Calculated properties

* the gas-phase reaction SiF4(NMe3) → SiF4 + NMe3: PBE0-D3(BJ) Si-N distance to the leaving ligand in the reactant 2.113 Å, total Wiberg-Mayer bond order to the leaving ligand 0.37, relaxed force constant of the bond that breaks 62 N/m, Bader charge on the leaving ligand in the reactant 0.10 e, electronic dissociation energy to unrelaxed fragments 166 kJ/mol